{"formula": "In2AsP", "sg": "P-4m2", "xc": "DFT-PBE", "energy of mixing ΔE_mix (reference states: InAs and InP, both in space group F-43m) [meV per atom]": 6.989}